Calculated properties

Crystal & Symmetry & Case & Method & Remark & Result \\
\hline
Ni3Mo2O8(SeO3) & P-1 & (010) surface, ending in Ni3O8 over 2 Mo & r²SCAN+U & - & surface energy γ 0.55 J m-2 \\
Sr2GaAlSe5 & Cmc21 & Si on Ga's site & r²SCAN+rVV10 with HSE06 band edges & further charges may be stable & charge-state transition level (1−/1+) referenced to the VBM 2.16 eV; charge-state transition level (1−/1+) under the CBM 0.11 eV \\
Mg$_2$Ni$_3$Rh & R$\bar{3}$m & (01$\bar{1}$2)-oriented surface, outermost layer half a plane of Ni, subsurface Mg & r2SCAN & - & shift of the outer Ni atoms toward the vacuum, relative to the slab midplane -0.12 angstrom \\
RuGa$_2$ & Fddd & H interstitial (H$_{i}$) & HSE06 & - & charge-state transition level (0/1+) referenced to the VBM 0.58 eV; charge-state transition level (0/1+) under the CBM 0.00 eV \\
C-type Sc$_2$O$_3$ & - & vacancy-N pair (v$_{O}$–N$_{O}$) & HSE06 & - & charge-state transition level (2+/4+) referenced to the VBM 1.46 eV; charge-state transition level (2+/4+) under the CBM 4.24 eV; charge-state transition level (1+/2+) referenced to the VBM 1.64 eV; charge-state transition level (1+/2+) under the CBM 4.06 eV; charge-state transition level (0/1+) referenced to the VBM 3.87 eV; charge-state transition level (0/1+) under the CBM 1.82 eV \\
natisite-type Na$_2$TiGeO$_5$ & - & (101)-oriented surface, outermost layer half a plane of Na, subsurface 2 O & r2SCAN & - & surface energy γ 0.72 J m-2 \\
spinel Y$_2$MgS$_4$ & Fd$\bar{3}$m & Cl replacing S (Cl$_{S}$) & r²SCAN with HSE06 band edges & further charges may be stable & charge-state transition level (0/1+) referenced to the VBM 2.74 eV; charge-state transition level (0/1+) under the CBM 0.04 eV \\
ordered WSe$_{0.5}$S$_{1.5}$ & Pm & missing Se atom (v$_{Se}$), growth conditions giving the lowest defect formation energy & r²SCAN+rVV10 with HSE06 band edges & - & formation energy with the Fermi level at midgap 1.81 eV \\
BaPdIn2Sn & I4mm & (001) surface, ending in half a plane of Ba over Sn & r2SCAN & - & work function 2.47 eV \\
Bi$_3$SbTe$_6$ & R$\bar{3}$m & H interstitial (H$_{i}$) & DD-RSH-CAM & further charges may be stable & charge-state transition level (1−/1+) referenced to the VBM 0.55 eV; charge-state transition level (1−/1+) under the CBM 0.00 eV \\
BiScS$_3$ & P2$_1$/m & Sn replacing Bi (Sn$_{Bi}$) & HSE06 & further charges may be stable & charge-state transition level (1−/1+) referenced to the VBM 0.88 eV; charge-state transition level (1−/1+) under the CBM 0.94 eV \\
Ti2Pd3 & Cmcm & (110) surface, ending in Pd over Ti & r2SCAN & - & work function 4.13 eV \\
HfSiO4 & I41/amd & Al on Si's site next to P on Si's site & HSE06 & - & metastable charge-state transition level (1−/0) referenced to the VBM 6.92 eV; metastable charge-state transition level (1−/0) under the CBM 0.32 eV \\
In$_2$Se$_3$ & Imm2 & In on the Se site (In$_{Se}$), Wyckoff 2a (0, 0, 0.28), at the chemical potential limit that most favors the defect & r²SCAN+rVV10 with HSE06 band edges & further charges may be stable & formation energy with the Fermi level at midgap 1.17 eV \\
BaY$_2$Si$_2$O$_7$F$_2$ & P$\bar{1}$ & missing O atom (v$_{O}$), atomic position 2i: 0.29, 0.55, 0.64 & DD-RSH-CAM & further charges may be stable & charge-state transition level (0/2+) referenced to the VBM 5.21 eV; charge-state transition level (0/2+) under the CBM 3.83 eV; charge-state transition level (1−/0) referenced to the VBM 7.80 eV; charge-state transition level (1−/0) under the CBM 1.24 eV \\
TlBaVO$_4$ & Pnma & (101)-oriented surface, outermost layer 2 O, subsurface Tl, from the bulk band edges & HSE06 & - & ionization potential (IP) 6.46 eV \\
TaVB$_3$ & Cmcm & (131)-oriented surface, outermost layer B, subsurface B and VB & r2SCAN & - & work function 4.56 eV \\
AgAl$_3$As$_2$Te$_2$ & P$\bar{4}$m2 & Ni replacing Al (Ni$_{Al}$), Wyckoff position 1d (0, 0, 0.5), growth conditions most favorable for the defect & r²SCAN+rVV10 with HSE06 band edges & further charges may be stable & formation energy with the Fermi level at midgap 1.01 eV \\
BaLa$_5$Te$_8$ & I$\bar{4}$ & (110)-oriented surface, outermost layer Ba, subsurface Te & r²SCAN+rVV10 & - & work function 1.86 eV \\
(010) monoclinic Ba1 F7 Nb1 surface & No. 11 & outermost layer F, subsurface F and BaNbF3, from the bulk band edges & r2SCAN & - & E$_{vac}$ − E$_{CBM}$ 4.07 eV \\
Ag$_2$GaSbTe$_4$ & Fmm2 & (001)-oriented surface, outermost layer half a plane of Ag, subsurface 2 Te & r²SCAN+rVV10 & - & mean specific surface energy 0.31 J m-2; tensile surface stress averaged over both faces and all in-plane directions 0.1 N/m \\
Cu2NiMn3O8 & R-3m & (0001) surface, ending in half a plane of Ni over Cu & r2SCAN & - & surface energy γ 1.17 J m-2 \\
CdZnGe$_2$P$_4$ & I$\bar{4}$ & O replacing P (O$_{P}$) & r²SCAN with HSE06 band edges & - & number of unpaired spins in charge state +1 0.00; number of unpaired spins in charge state 0 1; number of unpaired spins in charge state -1 0.00 \\
SnS$_2$ & Fd$\bar{3}$m & Sb replacing Sn (Sb$_{Sn}$), growth conditions giving the lowest defect formation energy & r²SCAN with HSE06 band edges & - & energy of formation for net charge +1 with the electron chemical potential at the VBM -1.03 eV; energy of formation for net charge -1 with the electron chemical potential at the VBM 2.08 eV \\
InAsS$_3$ & Pnma & (103)-oriented surface, outermost layer S, subsurface As, S, 2 S, InS$_2$ and As & r²SCAN+rVV10 & - & filled surface-state position with respect to the VB maximum 0.19 eV; E$_{CBM}$ − E$_{SS}$ (lowest unoccupied surface state) 0.48 eV; mean in-plane tensile surface stress 0.3 N/m \\
Hf7ZrO16 & P-1 & O vacancy, site 2i at 0.24 0.95 0.36 & r²SCAN with HSE06 band edges & further charges may be stable & spectral width of the emission at T = 300 K (h⁺ capture, initial q = +1) 0.64 eV \\
CaAl2O4 & P21/c & Si on Al's site, site 4e at 0.23 0.06 0.37, in the growth that favours it most & r²SCAN with HSE06 band edges & further charges may be stable & energy of formation for net charge +1 with the electron chemical potential at the VBM -3.95 eV; energy of formation for net charge -1 with the electron chemical potential at the VBM 8.35 eV \\
MgSeO$_3$ & Pnma & C replacing O (C$_{O}$), Wyckoff 8d, x = 0.18, y = 0.08, z = 0.36 & r²SCAN with HSE06 band edges & - & spectral width of the emission at T = 300 K (h⁺ capture, initial q = -2) 0.65 eV \\
zinc-blende GaAs & F-43m & C on As's site next to Ga on As's site & HSE06 & - & charge-state transition level (3−/2−) referenced to the VBM 1.08 eV; charge-state transition level (3−/2−) under the CBM 0.27 eV \\
Sr$_2$MgBiSb & Cmc2$_1$ & O replacing Sb (O$_{Sb}$) & r²SCAN+rVV10 with HSE06 band edges & - & charge-state transition level (0/1+) referenced to the VBM 0.69 eV; charge-state transition level (0/1+) under the CBM 0.49 eV; charge-state transition level (1−/0) referenced to the VBM 1.11 eV; charge-state transition level (1−/0) under the CBM 0.07 eV \\
YRh2Ge2 & I4/mmm & (001) surface, ending in Ge over 2 Rh & r2SCAN & - & work function 4.58 eV \\
L21 Co$_2$ZrSn & - & (100)-oriented surface, outermost layer half a plane of Co, subsurface ZrSn & r2SCAN & - & mean in-plane tensile surface stress 1.4 N/m \\